Calculated properties

Task: estimate the DFT-PBE result for alpha-quartz silica in P3221, trigonal ((0001) in-plane biaxial strain of +1%) (remark: doubtful).
Answer: hole mass (harmonic mean over directions) 3.402 m_e

Task: estimate the PBE+U result for monoclinic TaSbO5 in P2/m, monoclinic.
Answer: hole mass (harmonic mean over directions) 1.595 m_e

Task: estimate the DFT-PBEsol result for rhombohedral ScFeO3 in R-3, rhombohedral (remark: doubtful).
Answer: hole mass (harmonic mean over directions) 6.206 m_e

Task: estimate the DFT-PBEsol result for monoclinic Al12As9SbP2 in Pm, monoclinic ((010) in-plane biaxial strain of -1.2%).
Answer: hole mass (harmonic mean over directions) 0.249 m_e

Q: What does DFT-PBEsol give for hexagonal zinc sulfide in P63mc, hexagonal ((0001) in-plane biaxial strain of +1.6%)?
A: The hole mass (harmonic mean over directions) is 0.379 m_e, the energy relative to the unstrained cell is 4.273 meV/atom and the mean in-plane stress, positive in tension is 2.459 GPa.
As measured, unstrained ZnS (phase not stated) has a hole mass of 0.58 m_e.

Q: What does DFT-PBE give for monoclinic PbGe3Si2N8 in Pm, monoclinic (-3.6% strain applied along the [010] axis) (remark: doubtful)?
A: The hole mass (harmonic mean over directions) is 1.553 m_e and the energy relative to the unstrained cell is 18.76 meV/atom.

Q: What does DFT (r2SCAN) give for K2BiAsSnS6 in P3 (+2% biaxial strain in the (0001) plane)?
A: The hole mass (harmonic mean over directions) is 1.167 m_e, the energy relative to the unstrained cell is 5.967 meV/atom and the mean in-plane stress, positive in tension is 1.780 GPa.

Q: What does revPBE give for tetragonal ordered W0.5Mo0.5O3 in P4cc, tetragonal ((110) in-plane biaxial strain of -2%) (remark: doubtful)?
A: The hole mass (harmonic mean over directions) is 1.777 m_e.

Task: estimate the DFT-PBEsol result for vacancy-ordered double perovskite potassium hexachlorotitanate (under uniaxial strain of +1.6% in the [110] direction, other dimensions fixed) (remark: doubtful).
Answer: hole mass (harmonic mean over directions) 1.389 m_e

Q: What does DFT-PBEsol give for tetragonal Ge2ZrSiO6 in P4/mmm, tetragonal?
A: The hole mass (harmonic mean over directions) is 1.428 m_e.

Task: estimate the DFT-PBEsol result for brownmillerite Sr2In2O5 (-0.8% strain applied along the [100] axis) (remark: doubtful).
Answer: hole mass (harmonic mean over directions) 0.758 m_e

Task: estimate the BLYP result for monoclinic TaVO5 in P2/m, monoclinic (at 10 GPa).
Answer: hole mass (harmonic mean over directions) 1.865 m_e

Task: estimate the DFT-PBEsol result for n = 3 Ruddlesden–Popper Sr4Ti3O10 (-0.8% strain applied along the [100] axis).
Answer: hole mass (harmonic mean over directions) 1.443 m_e, energy relative to the unstrained cell 0.751 meV/atom and uniaxial stress, positive in tension -2.206 GPa

Q: What does DFT-PBEsol give for rhombohedral Zn7S4Se3 in R3m, rhombohedral ((0001) in-plane biaxial strain of +1.6%)?
A: The hole mass (harmonic mean over directions) is 0.352 m_e, the energy relative to the unstrained cell is 4.282 meV/atom and the mean in-plane stress, positive in tension is 2.211 GPa.

Task: estimate the GLLB-SC result for monoclinic ordered Ga0.5Al0.5N in Cm, monoclinic ((100) in-plane biaxial strain of -3.6%).
Answer: hole mass (harmonic mean over directions) 0.632 m_e

Q: What does DFT (LDA) give for half-Heusler ThPtSn (remark: doubtful)?
A: The hole mass (harmonic mean over directions) is 0.327 m_e.